Calculated properties

Rh in Fm-3m, randomly placed interstitial O atoms, 2.9 per 100 lattice sites
functional: PBEsol
calculated density: 12.5 g/cm^3
volume change relative to the perfect crystal with the same number of lattice sites (uncertainty at least 0.5 percentage points): 2.5 %

gaseous InH2I, name: dihydridoiodoindium
functional: CCSD(T)//ωB97X-D3(BJ)
remark: not checked against measurements
vertical ionisation energy (VIE): 9.39 eV
adiabatic ionization energy: 8.97 eV
adiabatic electron affinity: 1.21 eV

zinc-blende GaAs in F-43m, Bi-for-As substitution, BTE-RTA at 300 K, neutral defect density of 1e20 cm^-3
functional: PBEsol (partly with r2SCAN force constants) + T-matrix and Boltzmann transport
remark: the same calculation in r2SCAN missed its lab check
frequency below which phonons carry 50% of the heat: 1.7 THz
Λ_ph at 50% cumulative κ_ph: 110 nm

low quartz (SiO2), P–vacancy defect pair (P_Si–V_O), charge +1, atom: Si with 3 O at 1.59 to 1.61 Å and 1 P at 2.42 Å, 1.2 Å from the defect
functional: r2SCAN ΔSCF
remark: such values missed their lab check; the frozen core may make Si's shifts 10 to 20% too large
Si 2p binding energy shift with respect to the pristine bulk: 1.10 eV
initial-state contribution to the Si 2p core-level shift relative to the perfect crystal: 1.56 eV
screening contribution to the Si 2p binding-energy shift with respect to the pristine crystal: -0.46 eV

reaction Ti(CH3CH(CH2)CH3)I3* + H* → TiI3* + CH3CH(CH3)CH3* on Al-terminated γ-TiAl(110)
functional: harmonic transition-state theory on RPBE//rev-vdW-DF2
remark: may include the slab's own magnetism; a lower path, on which other bonds change too, may exist
log10 of the forward rate coefficient in s⁻¹ per surface site at 200 °C, for unit coverages of the reactants: -0.2
log10 of the forward rate coefficient in s⁻¹ per surface site at 300 °C, for unit coverages of the reactants: 2.3
log10 of the forward rate coefficient in s⁻¹ per surface site at 400 °C, for unit coverages of the reactants: 4.1
log10 of the backward rate constant in site⁻¹ s⁻¹ at 300 °C and unit coverages: -5.8

N on O's site in amorphous In-Ga-Zn oxide (In:Ga:Zn = 2:1:2), at an O site originally bonded to Ga at 1.82 Å, Ga at 1.85 Å, Zn at 1.98 Å
functional: r2SCAN
remark: a learned potential made the glass; not checked against measurements, and a related check on crystals missed; a single hole may be bound too weakly; one site in one model
effective correlation energy U: 0.45 eV

CH3I on the Al/Rh-terminated (110) surface of RhAl
functional: rev-vdW-DF2
change in zero-point energy upon adsorption: 0.02 eV
Bader net charge Q_ads: 0.12 e
work function shift on adsorption at 1 adsorbate per 1.01 nm²: -0.81 eV
upper end of the adsorbate's harmonic vibrational spectrum: 3099 1/cm

hydroxyl-terminated α-Al2O3(0001), 15.3 bridging OH per nm², reaction O-H* + O-WF5* → (O)2WF4* + HF (later ligand exchange; following O-H* + WF6 → O-WF5* + HF; the grafted W is bonded to one O of the surface), 1.37 nm² surface cell
functional: rev-vdW-DF2//r2SCAN+rVV10
remark: r2SCAN+rVV10 missed its lab check on barriers
barrier height: 1.30 eV
E_a,rev (from adsorbed products): 1.63 eV

[Ni(C4H4NO2)(H2O)5]+ in water, octahedral, triplet, ligand bound by 1 amide N; ligand, in any protonation state: succinimidate
functional: B3LYP-D4/C-PCM with no outer waters
oxygen–hydrogen bond length for the most positive hydrogen: 0.971 angstrom
ZPE correction: 539.3 kJ/mol
CN(Ni): 6

perovskite-phase AgTaO3, fully relaxed, R-3c, pseudocubic setting, a ≤ b ≤ c
functional: PBEsol
lattice parameter a: 3.912 angstrom
length of lattice vector b: 3.912 angstrom
lattice parameter c: 3.912 angstrom
volume per formula unit: 59.84 Å3

gas-phase RuF5···Zn(C2H5)2 adduct formed prior to ligand exchange to Ru(C2H5)F4 and Zn(C2H5)F, spin multiplicity 4
functional: PBE0-D3(BJ)//ωB97X-D3(BJ)
remark: not checked against measurements; spin-contaminated
relative enthalpy at 298 K (vs. separated reactants): -181.3 kJ/mol

oxygen-deficient antipolar Pbca ZrO2 with cation fractions of 12.5% Gd and 6.25% Ti compensated by vacancies at 3.12% of the oxygen positions, zero stress, one Zr26Gd4Ti2O62 special quasirandom structure (SQS)
functional: PBEsol
remark: not checked against measurements; the polar phase is strongly distorted
energy difference from the polar Pca2_1 phase, E − E(Pca2_1): 3.2 meV per formula unit

isolated neutral K–Au atom pair, lowest-energy spin-unrestricted solution found
functional: scalar-relativistic r2SCAN
twice the total spin projection (2S_z) at 0.7 Å: 0.00
twice the total spin projection (2S_z) at 0.8 Å: 0.00
twice the total spin projection (2S_z) at 0.9 Å: 0.00
twice the total spin projection (2S_z) at 1 Å: 0.00
twice the total spin projection (2S_z) at 1.1 Å: 0.00
twice the total spin projection (2S_z) at 1.2 Å: 0.00

diamond cubic Si, Ru in an interstitial position, charge 0, spin 1, about Td symmetry, nucleus: Si with 4 Si at 2.36 Å, 6.08 Å from the atom with the most spin, mean of 24 alike
functional: HSE06
remark: the isotropic part lacks core polarization
²⁹Si isotropic hf coupling (A_xx + A_yy + A_zz)/3: -0.77 MHz
²⁹Si dipolar hyperfine coupling T (A∥ = a_iso + 2T): -0.27 MHz

Ta(N(CH3)2)5 adsorbed on TaSi2(10-12) terminated by a plane of Si atoms
functional: RPBE//rev-vdW-DF2
remark: the same calculation in rev-vdW-DF2 missed its lab check
adsorption energy (negative values indicate binding): 0.63 eV
E_form using solid Ta and CH4, NH3 and H2 gases as references: 12.06 eV

an extra Pt atom in amorphous Ta4N5, relaxed from the largest voids, mean over sites
functional: r2SCAN
remark: a learned potential made the glass
q_Bader(Pt) at the lowest-barrier saddle point: -0.62 e
atomic volume of Pt from Bader analysis, saddle point of the easiest hop: 21.0 Å3
on-site magnetic moment of platinum at the saddle point of the lowest-activation-energy hop: 0.0 μB
nearest-neighbor distance of Pt at the saddle point of the lowest-barrier hop: 2.18 angstrom

NiSi(010) (clean surface, Pnma indexing, b = shortest axis), surface Ni atom (bonded to H and 4 Si; 0.2 Å above the adsorbate-free surface's top heavy atom) beside intact adsorbed SiHMe3, surface coverage 0.89 nm⁻²
functional: r2SCAN ΔSCF on r2SCAN+rVV10 geometries
remark: its lab check passed, but had no case like this; the thin slab distorts; the surface is metastable, as it has a lower form; its calibration, in a metal, may not carry over
Ni 2p3/2 BE (vs. E_F, one-point calibration to experiment): 853.08 eV

amorphous Si2N2O surface model with NH2, OH and NH groups at respective areal densities of 1.7, 3.4 and 3.4 nm⁻², SnCl4 adsorbed, 1.18 nm² supercell
functional: rev-vdW-DF2//r2SCAN+rVV10
remark: not checked against measurements; one patch of a glass that a learned potential made; the slab has a lower form
energy of molecular adsorption, with negative values meaning bound: -1.11 eV

bare (110) facet of IrO2, etch step CF4(g) → CF3 (on 1 Ir and 1 O) + F (on 1 Ir) (CF4 breaking its C-F bond), 1.20 nm² surface cell
functional: rev-vdW-DF2//r2SCAN+rVV10
remark: not checked against measurements; a structure isn't fully relaxed
activation energy from the adsorbed state: 1.36 eV
transition state energy with respect to the separated reactants: 1.04 eV
highest overall barrier between any state and a later state on the energy profile: 1.36 eV

clean (0001) surface of ruthenium, band of the skeletal bend at B bonded to two F and Ru (the higher in wavenumber of 2 such; one mode per cell) at the reacting site before the step F* + BF2* → BF3 (earlier: BF3 dissociates at its bond to F), cell area 1.0 nm²
functional: PBEsol
remark: not checked against measurements
IR intensity per cell with the field normal to the surface: 10 km/mol

the aqueous equilibrium [Ru(C2HO4)(H2O)5]²⁺ ⇌ [Ru(C2O4)(H2O)4]⁺ + H2O + H⁺, ligand, in any protonation state: oxalate
functional: r2SCAN-D4/SMD//B3LYP-D4 with 12 explicit outer waters
remark: the same calculation in ωB97M-V/SMD missed its lab check; the method's mean absolute error on like measurements is 2.6 log units; a structure keeps a stray imaginary mode
acid ionization constant (pK_a) at 25 °C: -4.0

an isolated pair of neutral Co and Xe atoms, lowest electronic state found, the interaction energy over the bare nuclei's repulsion
functional: scalar-relativistic r2SCAN
remark: not checked against measurements; r2SCAN's free Co atom has a configuration that isn't the lowest in CCSD(T)
ratio of the interatomic potential to the unscreened nuclear Coulomb repulsion at 1 Å: 0.00754
ratio of the interatomic potential to the unscreened nuclear Coulomb repulsion at 1.1 Å: 0.00523
ratio of the interatomic potential to the unscreened nuclear Coulomb repulsion at 1.2 Å: 0.00372
ratio of the interatomic potential to the unscreened nuclear Coulomb repulsion at 1.3 Å: 0.00264
ratio of the interatomic potential to the unscreened nuclear Coulomb repulsion at 1.4 Å: 0.00185
ratio of the interatomic potential to the unscreened nuclear Coulomb repulsion at 1.5 Å: 0.00129

ion-pair production in the gas phase (e + Pb(OH)2 → Pb(OH)⁺ + OH⁻ + e)
functional: PBE0-D3(BJ)//ωB97X-D3(BJ)
remark: not checked against measurements
E_th (thermochemical, 0 K): 8.73 eV

atomic H adsorbed on hydroxylated monoclinic ZrO2(-111), with 2.3 terminal OH, 2.3 bridging OH and 2.3 H2O per nm², coverage of 0.75 nm⁻²
functional: ωB97M-V//r2SCAN+rVV10
remark: not checked against measurements
E_ads (negative for stable adsorption): -0.77 eV
binding energy relative to ½ H2 (negative = more stable than ½ H2): 1.58 eV